DFT results

Q: What does r²SCAN give for Co₂Ag (101̄0) [P3̄m1, trigonal] (9.1 Å thin film)?
A: The surface energy is 1.1 J/m².

Task: estimate the r2SCAN+rVV10 result for VSi₂O₆ (001) [C2/c, monoclinic] (5.0 Å thin film) (remark: doubtful: it includes the strain energy of another functional's geometry).
Answer: surface energy 1.8 J/m²

Q: What does HSE12 give for the (11-20) surface of EuAl2Ge2 [P-3m1] (8.4 Å film) (remark: doubtful: it includes the strain energy of another functional's geometry)?
A: The surface energy is 0.9 J/m².

Task: estimate the HSE result for the (11-20) surface of Mg2PbS3 [P-3m1] (7.6 Å film).
Answer: surface energy 0.5 J/m²

Task: estimate the HISS result for the (001) surface of pyrite-type GeN2 [Pa-3] (11.7 Å film) (remark: doubtful: it includes the strain energy of another functional's geometry).
Answer: surface energy 2.0 J/m²

Q: What does r²SCAN give for Cr₂NbMoN₄ (112̄0) [P3m1, trigonal] (4.2 Å thin film)?
A: The surface energy is 2.6 J/m².

Task: estimate the HSE03 result for TaRh₂Al (110) [P4/mmm, tetragonal] (10.2 Å thin film) (remark: doubtful: it includes the strain energy of another functional's geometry).
Answer: surface energy 2.5 J/m²

Task: estimate the LDA result for Ti₂WNi (110) [P4/mmm, tetragonal] (6.6 Å thin film) (remark: doubtful: it includes the strain energy of another functional's geometry).
Answer: surface energy 2.8 J/m²

Task: estimate the r²SCAN result for FeCo₈ (100) [I4/mmm, tetragonal] (11.1 Å thin film) (remark: doubtful: it includes the strain energy of another functional's geometry).
Answer: surface energy 2.8 J/m²

Task: estimate the HSE result for the (100) surface of In5GaSb6 [C2] (20.5 Å film) (remark: doubtful: it includes the strain energy of another functional's geometry).
Answer: surface energy 0.4 J/m²

Task: estimate the PET-OMat-S (machine-learned potential) result for NiAuIn₄ (101) [P4/mmm, tetragonal] (14.6 Å thin film).
Answer: surface energy 0.6 J/m²

Q: What does PET-MAD-S 1.6 (machine-learned potential) give for Ag₂CdSiS₄ (100) [I4̄2m, tetragonal] (13.8 Å thin film)?
A: The surface energy is 0.7 J/m².

Q: What does AM05 give for Au₃SbBi₂ (100) [Cmcm, orthorhombic] (13.6 Å thin film) (remark: doubtful: it includes the strain energy of another functional's geometry)?
A: The surface energy is 0.7 J/m².

Q: What does r²SCAN give for Mg₂La₃In (110) [P4/mmm, tetragonal] (13.8 Å thin film)?
A: The surface energy is 0.8 J/m².

Task: estimate the MACE-MPA-0 (machine-learned potential) result for the (110) surface of HfMnIrRh [F-43m] (4.4 Å film).
Answer: surface energy 1.7 J/m²

Task: estimate the r²SCAN result for CaLaAgTe₃ (010) [P2₁/m, monoclinic] (10.8 Å thin film).
Answer: surface energy 0.7 J/m²

Task: estimate the r2SCAN+D3(BJ)-ATM result for BaSr₂RhO₅ (010) [Immm, orthorhombic] (11.9 Å thin film).
Answer: surface energy 1.6 J/m²

Q: What does PET-MAD-S 1.6 (machine-learned potential) give for the (100) surface of CaAg2Zn2 [I4/mmm] (4.1 Å film)?
A: The surface energy is 0.8 J/m².

Task: estimate the HSE result for the (11-20) surface of Hf3N4 [R-3m] (5.1 Å film).
Answer: surface energy 2.6 J/m²

Task: estimate the r2SCAN+rVV10 result for orthorhombic potassium cyanide (001) [Pmmn, orthorhombic] (10.5 Å thin film) (remark: doubtful: it includes the strain energy of another functional's geometry).
Answer: surface energy 0.4 J/m²

Task: estimate the WC result for Ti₂CoGa (110) [P4/mmm, tetragonal] (9.8 Å thin film) (remark: doubtful: it includes the strain energy of another functional's geometry).
Answer: surface energy 1.8 J/m²

Task: estimate the WC result for RuIr (101̄0) [P3̄m1, trigonal] (9.4 Å thin film) (remark: doubtful: it includes the strain energy of another functional's geometry).
Answer: surface energy 3.2 J/m²

Q: What does MACE-MPA-0 (machine-learned potential) give for VIr₅ (100) [Cmmm, orthorhombic] (7.6 Å thin film)?
A: The surface energy is 2.9 J/m².

Q: What does r²SCAN give for ZrPtSi (101̄0) [P6̄2m, hexagonal] (20.8 Å thin film)?
A: The surface energy is 2.1 J/m².